Relaxed structures from a DFT study of Fe at the coincidence interface of Cu(111) with bcc Ta(110)

They can include metastable forms and reference structures, such as a clean host or a free molecule. Learned potentials proposed many of the starting structures, and made any amorphous part.

A periodic cell (Cu97FeTa40, net moment 2.5 μB), relaxed in r2SCAN with the first 24 atoms held:
138
Lattice="7.5846 4.379 0 -2.5282 8.7579 0 0.9129 1.7468 23.9855" pbc="T T T"
Ta 0.338 3.872 20.048
Ta 3.619 4.77 20.002
Ta 6.896 5.652 20.015
Ta 4.634 7.392 20.05
Ta -0.975 8.268 20.037
Ta 0.043 10.903 19.997
Ta 3.338 11.817 20.033
Ta 1.357 6.507 20.109
Ta 2.33 9.189 20.098
Ta 5.619 10.016 20.083
Cu 1.108 2.26 22.237
Cu 2.27 4.449 22.222
Cu 5.094 4.63 22.236
Cu 1.385 11.192 22.22
Cu 3.554 6.615 22.31
Cu 6.22 6.824 22.319
Cu 0.084 9.008 22.298
Cu 5.026 13.202 22.303
Cu 4.904 8.844 22.408
Cu 3.815 10.988 22.425
Cu 6.289 11.154 22.401
Cu 7.389 9.021 22.455
Cu 1.112 6.769 22.619
Cu 2.482 8.844 22.604
Cu 2.798 2.108 0.338
Cu 0.241 2.063 0.416
Cu 4.053 4.266 0.403
Cu 6.577 4.256 0.395
Cu -0.984 8.69 0.377
Cu 2.794 10.832 0.417
Cu 1.515 4.23 0.505
Cu 5.301 6.439 0.505
Cu 4.066 8.623 0.516
Cu 1.521 8.669 0.501
Cu 5.338 10.859 0.455
Cu -1.039 4.261 0.589
Cu 2.796 6.406 0.559
Cu 0.235 6.482 0.596
Cu 1.533 1.379 2.472
Cu 2.798 3.552 2.505
Cu 5.32 3.554 2.489
Cu 6.585 5.736 2.51
Cu 1.511 10.136 2.512
Cu 4.031 10.122 2.529
Cu 5.314 12.324 2.495
Cu 0.251 3.539 2.556
Cu -1.047 5.743 2.595
Cu 1.499 5.727 2.584
Cu 4.047 5.725 2.559
Cu 2.755 7.926 2.564
Cu 5.282 7.915 2.588
Cu 0.228 7.953 2.565
Cu 0.256 0.649 4.562
Cu 1.521 2.839 4.574
Cu 4.043 2.838 4.576
Cu 0.216 5.024 4.621
Cu 2.765 5.025 4.599
Cu 5.309 5.025 4.574
Cu -1.051 7.214 4.632
Cu 1.472 7.212 4.626
Cu 4.003 7.211 4.621
Cu 6.557 7.214 4.594
Cu 0.233 9.411 4.606
Cu 2.748 9.396 4.614
Cu 5.26 9.396 4.638
Cu 4.031 11.587 4.58
Cu 0.242 2.126 6.609
Cu 1.487 4.322 6.634
Cu 4.026 4.316 6.625
Cu 6.559 4.293 6.615
Cu 5.277 6.512 6.625
Cu 2.762 2.12 6.658
Cu 0.198 6.498 6.702
Cu 2.722 6.507 6.673
Cu -1.051 8.68 6.69
Cu 1.471 8.675 6.705
Cu 3.983 8.674 6.727
Cu 6.526 8.695 6.67
Cu 2.752 10.851 6.662
Cu 5.251 10.857 6.719
Cu 5.267 3.544 8.648
Cu 6.551 5.77 8.6
Cu 1.447 1.41 8.712
Cu 0.222 3.607 8.661
Cu 2.731 3.637 8.674
Cu 3.998 5.835 8.65
Cu 5.282 7.995 8.746
Cu -1.05 5.794 8.79
Cu 1.467 5.794 8.753
Cu 0.197 7.974 8.793
Cu 1.461 10.144 8.756
Cu 5.231 12.319 8.776
Cu 2.723 7.957 8.858
Cu 3.976 10.121 8.86
Cu 5.254 5.048 10.536
Cu 6.599 7.153 10.668
Cu 1.454 2.919 10.761
Fe 3.878 2.958 10.766
Cu 0.264 4.978 10.826
Cu 7.671 4.999 10.834
Cu 2.838 5.22 10.801
Cu 0.074 9.535 10.813
Cu 1.388 7.191 10.939
Cu -1.083 7.333 10.894
Cu 4.173 7.37 10.926
Cu 5.393 9.528 10.939
Cu 3.811 11.556 10.945
Cu 2.549 9.376 11.001
Ta 0.985 1.677 13.108
Ta 1.986 4.278 13.11
Ta 5.29 5.19 13.052
Ta 6.293 7.843 13.111
Ta -0.283 6.071 13.159
Ta 2.96 6.909 13.17
Ta 0.744 8.662 13.172
Ta 4.035 9.527 13.19
Ta 1.811 11.269 13.164
Ta 5.052 12.184 13.169
Ta 0.344 3.876 15.422
Ta 3.637 4.735 15.392
Ta 6.91 5.633 15.395
Ta 4.64 7.364 15.437
Ta 0.082 10.867 15.413
Ta 3.395 11.758 15.449
Ta 1.357 6.491 15.464
Ta -0.922 8.245 15.45
Ta 2.378 9.115 15.477
Ta 5.652 9.996 15.468
Ta 0.962 1.697 17.721
Ta 1.976 4.327 17.728
Ta 5.253 5.204 17.712
Ta 1.714 11.328 17.729
Ta -0.297 6.063 17.793
Ta 2.981 6.958 17.772
Ta 6.27 7.822 17.753
Ta 0.71 8.696 17.779
Ta 3.996 9.584 17.797
Ta 5.011 12.209 17.755

A slab (Cu97FeTa40, net moment 3.1 μB), relaxed in r2SCAN with the first 24 atoms held:
138
Lattice="7.5846 4.379 0 -2.5282 8.7579 0 0 0 34.55" pbc="T T F"
Ta 2.571 2.145 13.294
Ta 0.338 3.872 13.345
Ta 3.619 4.77 13.299
Ta 6.896 5.652 13.312
Ta 4.634 7.392 13.348
Ta -0.975 8.268 13.334
Ta 3.338 11.817 13.331
Ta 1.357 6.507 13.406
Ta 2.33 9.189 13.396
Ta 5.619 10.016 13.38
Cu 1.108 2.26 15.534
Cu 3.913 2.434 15.518
Cu 2.27 4.449 15.52
Cu 5.094 4.63 15.534
Cu 7.554 4.444 15.601
Cu 3.554 6.615 15.607
Cu 6.22 6.824 15.617
Cu 0.084 9.008 15.596
Cu -1.296 6.775 15.698
Cu 4.904 8.844 15.705
Cu 3.815 10.988 15.722
Cu -0.196 4.642 15.753
Cu 1.112 6.769 15.916
Cu 2.482 8.844 15.901
Ta 0.951 1.711 6.493
Ta 4.236 2.576 6.498
Ta 1.958 4.341 6.498
Ta 5.245 5.207 6.495
Ta -0.32 6.086 6.51
Ta 2.971 6.966 6.508
Ta 6.255 7.839 6.503
Ta 0.694 8.709 6.508
Ta 3.988 9.59 6.511
Ta 5 12.218 6.501
Ta 2.592 2.144 8.711
Ta 0.313 3.901 8.725
Ta 3.602 4.774 8.712
Ta 6.89 5.65 8.711
Ta 1.326 6.526 8.744
Ta 4.611 7.402 8.733
Ta -0.944 8.273 8.732
Ta 2.341 9.15 8.742
Ta 5.627 10.026 8.745
Ta 3.355 11.777 8.721
Ta 0.955 1.706 11.03
Ta 4.231 2.579 11.037
Ta 1.962 4.342 11.039
Ta 5.241 5.212 11.033
Ta -0.312 6.076 11.094
Ta 2.966 6.973 11.077
Ta 6.252 7.835 11.064
Ta 0.702 8.705 11.075
Ta 3.981 9.598 11.086
Ta 5.002 12.217 11.054
Cu 3.725 3.844 17.625
Cu -0.078 1.616 17.684
Cu 2.475 1.671 17.659
Cu 1.168 3.8 17.704
Cu 6.254 3.814 17.702
Cu 4.98 6.001 17.691
Cu -1.312 8.219 17.736
Cu 2.442 5.966 17.788
Cu 3.726 8.14 17.841
Cu 6.23 8.174 17.792
Cu 2.456 10.407 17.785
Cu 4.999 10.359 17.797
Cu -0.108 5.996 17.875
Cu 1.17 8.218 17.881
Cu 1.203 0.915 19.779
Cu -0.063 3.081 19.808
Cu 2.47 3.104 19.764
Cu 4.985 3.107 19.792
Cu 1.19 5.261 19.849
Cu 3.733 5.274 19.797
Cu 6.259 5.282 19.782
Cu 1.179 9.683 19.842
Cu 3.706 9.652 19.847
Cu 4.98 11.852 19.806
Cu -1.356 5.258 19.877
Cu 4.986 7.446 19.85
Cu -0.095 7.469 19.878
Cu 2.443 7.45 19.873
Cu 1.201 2.37 21.863
Cu 3.721 2.38 21.876
Cu -0.075 4.547 21.903
Cu 2.462 4.553 21.88
Cu 4.992 4.559 21.866
Cu 7.516 4.559 21.864
Cu -1.355 6.739 21.909
Cu 1.179 6.735 21.919
Cu 3.715 6.734 21.9
Cu 6.255 6.74 21.884
Cu -0.082 8.941 21.896
Cu 2.44 8.933 21.903
Cu 4.968 8.924 21.911
Cu 3.713 11.126 21.883
Cu -0.069 1.634 23.943
Cu 2.455 1.636 23.947
Cu 3.724 3.824 23.947
Cu 6.249 3.824 23.943
Cu 1.195 3.819 23.95
Cu -0.084 6.006 23.969
Cu 2.451 6.005 23.964
Cu 4.984 6.008 23.951
Cu -1.344 8.201 23.955
Cu 1.18 8.198 23.966
Cu 3.708 8.192 23.963
Cu 6.243 8.195 23.96
Cu 2.45 10.39 23.954
Cu 4.971 10.384 23.966
Cu 1.189 0.899 26.009
Cu -0.067 3.09 26.018
Cu 2.456 3.089 26.008
Cu 4.982 3.097 26.007
Cu -1.342 5.278 26.029
Cu 1.183 5.278 26.018
Cu 3.708 5.279 26.022
Cu 6.251 5.283 26.014
Cu -0.086 7.472 26.02
Cu 2.435 7.465 26.029
Cu 1.184 9.664 26.016
Cu 3.707 9.655 26.025
Cu 4.976 11.843 26.012
Fe 4.976 7.463 26.06
Cu 1.192 2.361 28.054
Cu 3.715 2.362 28.053
Cu 2.444 4.547 28.058
Cu 4.978 4.549 28.054
Cu -0.08 4.551 28.065
Cu 7.511 4.55 28.055
Cu -1.347 6.745 28.063
Cu 1.174 6.738 28.066
Cu 3.703 6.736 28.099
Cu 6.246 6.738 28.095
Cu -0.08 8.93 28.06
Cu 2.444 8.931 28.064
Cu 4.974 8.931 28.1
Cu 3.712 11.125 28.056

A slab (Cu98FeTa40, net moment 1.7 μB), relaxed in r2SCAN with the first 24 atoms held:
139
Lattice="7.5846 4.379 0 -2.5282 8.7579 0 0 0 34.55" pbc="T T F"
Ta 2.571 2.145 13.294
Ta 0.338 3.872 13.345
Ta 3.619 4.77 13.299
Ta 6.896 5.652 13.312
Ta 4.634 7.392 13.348
Ta -0.975 8.268 13.334
Ta 3.338 11.817 13.331
Ta 1.357 6.507 13.406
Ta 2.33 9.189 13.396
Ta 5.619 10.016 13.38
Cu 1.108 2.26 15.534
Cu 3.913 2.434 15.518
Cu 2.27 4.449 15.52
Cu 5.094 4.63 15.534
Cu 7.554 4.444 15.601
Cu 3.554 6.615 15.607
Cu 6.22 6.824 15.617
Cu 0.084 9.008 15.596
Cu -1.296 6.775 15.698
Cu 4.904 8.844 15.705
Cu 3.815 10.988 15.722
Cu -0.196 4.642 15.753
Cu 1.112 6.769 15.916
Cu 2.482 8.844 15.901
Fe 5.626 10.031 4.784
Ta 6.246 7.869 6.431
Ta 5.006 12.189 6.43
Ta 0.953 1.712 6.463
Ta 4.222 2.603 6.481
Ta 1.973 4.316 6.481
Ta 5.242 5.209 6.465
Ta -0.25 6.115 6.532
Ta 2.958 6.925 6.49
Ta 0.708 8.753 6.488
Ta 3.917 9.562 6.532
Ta 2.59 2.146 8.707
Ta 0.309 3.896 8.713
Ta 3.604 4.773 8.708
Ta 6.89 5.651 8.675
Ta 4.61 7.399 8.719
Ta -0.943 8.277 8.716
Ta 3.358 11.782 8.709
Ta 1.346 6.529 8.778
Ta 2.321 9.148 8.777
Ta 5.626 10.027 8.767
Ta 0.951 1.706 11.018
Ta 4.235 2.584 11.032
Ta 1.959 4.338 11.035
Ta 5.244 5.214 11.021
Ta 5.002 12.214 11.049
Ta -0.313 6.074 11.091
Ta 2.972 6.972 11.076
Ta 6.252 7.839 11.059
Ta 0.696 8.706 11.074
Ta 3.982 9.6 11.084
Cu 3.726 3.844 17.624
Cu -0.077 1.615 17.683
Cu 2.477 1.67 17.66
Cu 1.169 3.799 17.704
Cu 6.255 3.814 17.702
Cu 4.982 6.001 17.691
Cu -1.31 8.219 17.736
Cu 2.442 5.965 17.79
Cu 3.728 8.14 17.84
Cu 6.231 8.174 17.793
Cu 2.457 10.407 17.786
Cu 5 10.359 17.796
Cu -0.107 5.996 17.875
Cu 1.171 8.217 17.881
Cu 1.205 0.915 19.778
Cu -0.061 3.08 19.809
Cu 2.472 3.103 19.762
Cu 4.986 3.108 19.794
Cu 3.734 5.274 19.797
Cu 6.261 5.282 19.781
Cu 1.182 9.681 19.844
Cu 3.708 9.651 19.847
Cu 4.983 11.852 19.805
Cu -1.354 5.257 19.877
Cu 1.19 5.26 19.851
Cu 2.446 7.45 19.873
Cu 4.988 7.445 19.851
Cu -0.093 7.468 19.877
Cu 1.205 2.37 21.862
Cu 3.723 2.379 21.875
Cu -0.075 4.545 21.906
Cu 2.465 4.553 21.878
Cu 4.994 4.561 21.868
Cu 7.52 4.56 21.862
Cu -1.352 6.74 21.908
Cu 1.181 6.735 21.917
Cu 3.719 6.734 21.903
Cu 6.257 6.74 21.886
Cu -0.079 8.94 21.895
Cu 2.445 8.932 21.907
Cu 4.97 8.923 21.912
Cu 3.716 11.127 21.881
Cu -0.064 1.631 23.94
Cu 2.459 1.636 23.947
Cu 1.196 3.818 23.95
Cu 3.726 3.824 23.946
Cu 6.252 3.823 23.941
Cu -0.081 6.005 23.969
Cu 2.453 6.004 23.961
Cu 4.987 6.007 23.953
Cu -1.34 8.2 23.955
Cu 1.184 8.197 23.966
Cu 3.711 8.193 23.966
Cu 6.244 8.194 23.963
Cu 2.453 10.391 23.953
Cu 4.975 10.386 23.963
Cu 1.192 0.905 26.008
Cu -0.073 3.092 26.01
Cu 2.457 3.095 26.009
Cu 4.985 3.095 26.007
Cu -1.344 5.28 26.021
Cu 1.187 5.28 26.017
Cu 3.719 5.283 26.013
Cu 6.25 5.283 26.006
Cu -0.079 7.471 26.021
Cu 2.449 7.469 26.021
Cu 4.979 7.47 26.018
Cu 1.188 9.663 26.014
Cu 3.713 9.66 26.018
Cu 4.98 11.851 26.012
Cu 1.191 2.367 28.05
Cu 3.718 2.367 28.052
Cu -0.077 4.554 28.058
Cu 2.453 4.556 28.054
Cu 4.983 4.557 28.05
Cu 7.51 4.557 28.051
Cu -1.342 6.745 28.06
Cu 1.186 6.744 28.062
Cu 3.715 6.744 28.059
Cu 6.245 6.745 28.053
Cu -0.076 8.935 28.057
Cu 2.45 8.934 28.061
Cu 4.978 8.934 28.061
Cu 3.716 11.125 28.055

A slab (Cu97FeTa40, net moment 3.1 μB), relaxed in r2SCAN with the first 24 atoms held:
138
Lattice="7.5846 4.379 0 -2.5282 8.7579 0 0 0 34.55" pbc="T T F"
Ta 2.571 2.145 13.294
Ta 0.338 3.872 13.345
Ta 3.619 4.77 13.299
Ta 6.896 5.652 13.312
Ta 4.634 7.392 13.348
Ta -0.975 8.268 13.334
Ta 3.338 11.817 13.331
Ta 1.357 6.507 13.406
Ta 2.33 9.189 13.396
Ta 5.619 10.016 13.38
Cu 1.108 2.26 15.534
Cu 3.913 2.434 15.518
Cu 2.27 4.449 15.52
Cu 5.094 4.63 15.534
Cu 7.554 4.444 15.601
Cu 3.554 6.615 15.607
Cu 6.22 6.824 15.617
Cu 0.084 9.008 15.596
Cu -1.296 6.775 15.698
Cu 4.904 8.844 15.705
Cu 3.815 10.988 15.722
Cu -0.196 4.642 15.753
Cu 1.112 6.769 15.916
Cu 2.482 8.844 15.901
Ta 0.951 1.711 6.494
Ta 4.236 2.576 6.497
Ta 1.959 4.341 6.498
Ta 5.245 5.207 6.495
Ta -0.32 6.086 6.51
Ta 2.972 6.966 6.509
Ta 6.254 7.838 6.503
Ta 0.695 8.709 6.507
Ta 3.988 9.589 6.51
Ta 4.999 12.217 6.502
Ta 2.593 2.144 8.711
Ta 0.313 3.901 8.725
Ta 3.601 4.774 8.712
Ta 6.89 5.65 8.712
Ta 1.326 6.526 8.744
Ta 4.612 7.402 8.733
Ta -0.944 8.273 8.731
Ta 2.342 9.149 8.742
Ta 5.626 10.027 8.744
Ta 3.355 11.776 8.721
Ta 0.956 1.706 11.03
Ta 4.232 2.579 11.037
Ta 1.962 4.342 11.04
Ta 5.24 5.212 11.033
Ta -0.312 6.076 11.094
Ta 2.966 6.973 11.077
Ta 6.252 7.835 11.064
Ta 0.702 8.704 11.075
Ta 3.982 9.598 11.086
Ta 5.002 12.217 11.054
Cu 3.727 3.844 17.625
Cu -0.077 1.616 17.683
Cu 2.478 1.67 17.66
Cu 1.169 3.799 17.703
Cu 6.256 3.814 17.702
Cu 4.982 6.001 17.691
Cu -1.31 8.219 17.736
Cu 2.443 5.965 17.79
Cu 3.729 8.14 17.84
Cu 6.231 8.173 17.793
Cu 2.458 10.407 17.786
Cu 5 10.359 17.796
Cu -0.106 5.995 17.875
Cu 1.171 8.217 17.881
Cu 1.206 0.915 19.778
Cu -0.06 3.08 19.809
Cu 2.472 3.103 19.761
Cu 4.988 3.107 19.793
Cu 3.735 5.273 19.797
Cu 6.262 5.282 19.782
Cu 1.183 9.68 19.844
Cu 3.709 9.65 19.847
Cu 4.983 11.851 19.806
Cu -1.354 5.257 19.877
Cu 1.19 5.26 19.852
Cu 2.447 7.45 19.873
Cu 4.989 7.444 19.852
Cu -0.093 7.467 19.878
Cu 1.205 2.369 21.863
Cu 3.723 2.379 21.873
Cu -0.075 4.544 21.908
Cu 2.465 4.552 21.878
Cu 4.995 4.559 21.866
Cu 7.521 4.559 21.863
Cu -1.352 6.739 21.91
Cu 1.183 6.735 21.916
Cu 3.72 6.733 21.904
Cu 6.258 6.74 21.887
Cu -0.077 8.94 21.896
Cu 2.447 8.931 21.907
Cu 4.971 8.922 21.914
Cu 3.717 11.125 21.882
Cu -0.065 1.63 23.942
Cu 2.458 1.636 23.948
Cu 3.725 3.823 23.944
Cu 6.252 3.821 23.94
Cu 1.196 3.818 23.951
Cu -0.077 6.006 23.967
Cu 2.455 6.004 23.961
Cu 4.989 6.004 23.952
Cu -1.338 8.201 23.956
Cu 1.186 8.198 23.965
Cu 3.713 8.193 23.969
Cu 6.245 8.194 23.965
Cu 2.451 10.392 23.951
Cu 4.976 10.385 23.966
Cu 1.191 0.904 26.012
Cu -0.074 3.09 26.011
Cu 2.457 3.094 26.011
Cu 4.983 3.095 26.006
Cu -1.339 5.28 26.025
Cu 1.193 5.28 26.017
Cu 3.72 5.279 26.012
Cu 6.252 5.277 26.007
Cu -0.074 7.472 26.021
Cu 2.451 7.469 26.022
Cu 4.981 7.466 26.023
Cu 1.186 9.662 26.013
Cu 3.711 9.661 26.022
Cu 4.982 11.849 26.012
Cu 1.193 2.36 28.055
Cu 3.722 2.368 28.056
Cu -0.058 4.546 28.064
Cu 2.459 4.545 28.057
Cu 7.511 4.548 28.057
Cu 4.981 4.562 28.055
Cu 1.184 6.739 28.069
Cu 3.701 6.732 28.066
Cu 6.258 6.731 28.061
Cu -1.334 6.756 28.066
Cu -0.077 8.94 28.06
Cu 2.433 8.929 28.068
Fe 4.978 8.931 28.09
Cu 3.712 11.138 28.061
